First-principles data

formula  symmetry  system  theory  remark  result
MgZn4S5  P3m1  S vacancy, site 1a at 0 0 0.13  r²SCAN with HSE06 band edges  -  unpaired electrons (charge +2) 0.00; unpaired electrons (charge 0) 0.00; unpaired electrons (charge -1) 1; unpaired electrons (charge -2) 0.00
Mn2AlC  P63/mmc  (0001) surface, ending in Mn over C  r2SCAN  -  work function 4.73 eV
(001) YbPd2Si2 surface  I4/mmm  outermost layer half a layer of Si, subsurface Yb and, on the other side, outermost layer half a layer of Si, subsurface 2 Pd  r2SCAN  -  mean surface energy 1.52 J/m²; mean tensile surface stress averaged over directions 1.0 N/m
TeO2F2  P4/mmm  -  r²SCAN+rVV10  The exfoliation energy lies outside the usual range, so it may be wrong  exfoliation energy 4.3 meV/Å²; exfoliation energy 12 meV/atom; exfoliation energy from a better stacking 19.1 meV/Å²
cubic diamond (carbon)  -  Ge_C-P_C complex  HSE06  -  binding energy (positive if they attract) (Fermi level at the valence band's top) -1.94 eV; binding energy (positive if they attract) (Fermi level at mid-gap) -1.94 eV; binding energy (positive if they attract) (Fermi level at the conduction band's bottom) -1.62 eV; binding energy (positive if they attract) (between neutral defects) -1.62 eV
ordered Ga0.25Al1.75O3  R-3  Al_i center  r²SCAN with HSE06 band edges  -  unpaired electrons (charge +3) 0.00; unpaired electrons (charge +2) 1; unpaired electrons (charge +1) 0.00
InNbO4  P2/c  Yb on In's site, in the growth that favours it most  r²SCAN with HSE06 band edges  -  formation energy with Fermi level in mid gap 0.28 eV
Sc4O  Cmce  O_Sc–Sc_O double antisite, charge: 0  r2SCAN  ends as another defect, in which an exchanged atom lies far from the site that it was given  energy to exchange two nearby atoms 4.80 eV
ε-Ag3Sn  Pmmn  dilute Ru solute  r2SCAN  it replaces Ag; with a chemical potential of 0.0 eV for the replaced atom  heat of solution from its element 0.86 eV
AgHg2AlTe4  I-42m  V_Al center  HSE06  further charges may be stable  transition level above valence band (0/-1) 0.39 eV; transition level below conduction band (0/-1) 0.58 eV; transition level above valence band (-1/-3) 0.74 eV; transition level below conduction band (-1/-3) 0.23 eV
AgZn2AlS4  I-42m  H_i center, under the most favorable growth conditions for the defect  r²SCAN with HSE06 band edges  -  formation energy with Fermi level in mid gap 1.69 eV
β-strontium carbodiimide  R-3m  H_i center  r²SCAN with HSE06 band edges  -  transition level above valence band (+1/-1) 2.54 eV; transition level below conduction band (+1/-1) 1.84 eV